compound  symmetry  system  method  remark  energy of formation [eV]
Sc₃SiC  Pm3̄m  Va_C[0] defect, 35-site supercell, all Δμ = 0 relative to the elemental phases  r2SCAN meta-GGA  -  2.87
CdMn₂Br₆  -  Va_Br[0] defect in a sheet, 36-site supercell, all Δμ = 0 relative to the elemental phases  MACE-MPA-0 (machine-learned potential)  -  2.11
NaBiZr₂O₆  C2/m  Naᵢ[0] defect, 30-site supercell, all Δμ = 0 relative to the elemental phases  DFT (PBEsol)  -  0.17
Mg₂CdO₃  Cc  Va_O[0] defect (site 1 of 3), 36-site supercell, all Δμ = 0 relative to the elemental phases  HSE06 hybrid DFT  doubtful: it includes the strain energy of another functional's geometry  3.84
LaNiCu11  P-1  neutral H interstitial, 26-atom cell, from the pure elements  PET-OMat-S (machine-learned potential)  -  0.00
MgPbSe₂  P1̄  Va_Se[0] defect (next to 3 Mg and 3 Pb), 32-site supercell, all Δμ = 0 relative to the elemental phases  r2SCAN meta-GGA  -  2.73
Nb2Co3Ag  Ama2  neutral Ag-on-Co antisite (site 1 of 3), 36-atom cell, from the pure elements  r2SCAN meta-GGA  doubtful: it includes the strain energy of another functional's geometry  1.13
La₂Cu₄Zn₃Ga  P4̄m2  Gaᵢ[0] defect, 30-site supercell, all Δμ = 0 relative to the elemental phases  TM  doubtful: it includes the strain energy of another functional's geometry  0.18
Y₂Co₂Ga  P4/mbm  Ga_Co[0] defect, 30-site supercell, all Δμ = 0 relative to the elemental phases  r2SCAN meta-GGA  -  -0.85
YPd₈Cu₄  C2/m  Va_Pd[0] defect (14-fold site), 26-site supercell, all Δμ = 0 relative to the elemental phases  r2SCAN+D3(BJ)  doubtful: it includes the strain energy of another functional's geometry  1.73
SrZn₃Ga  I4mm  Va_Zn[0] defect (4-fold site), 25-site supercell, all Δμ = 0 relative to the elemental phases  r2SCAN meta-GGA  -  0.94
MgAuCu₂  P4/mmm  Nᵢ[0] defect, 32-site supercell, all Δμ = 0 relative to the elemental phases  r2SCAN meta-GGA  -  0.58
RuIr₃O₈  R3̄  Va_Ir[0] defect, 24-site supercell, all Δμ = 0 relative to the elemental phases  HSE06 hybrid DFT  doubtful: it includes the strain energy of another functional's geometry  4.39
RhPtPdSn  Pmmm  Rh_Sn[0] defect, 32-site supercell, all Δμ = 0 relative to the elemental phases  N12  doubtful: it includes the strain energy of another functional's geometry  2.72
Zn₈S₅Se₃  R3m  Va_Se[0] defect (site 3 of 3), 48-site supercell, all Δμ = 0 relative to the elemental phases  PET-MAD-S 1.6 (machine-learned potential)  -  3.80
TiTa₃Nb₂C₃  P3m1  Nb_Ta[0] defect (site 3 of 3), 36-site supercell, all Δμ = 0 relative to the elemental phases  DFT (PBEsol)  -  0.11